optB88-vdW run on Ta5Ti3C4 (Cm) (remark: doubtful: it includes the strain energy of another functional's geometry) finished: energy of mixing from Ti2C and Ta2C in the P-3m1 structure = -0.060 meV/atom
PBEsol run on ordered Sr0.25Ca0.75Ag2 (Cm) finished: bulk modulus = 57 GPa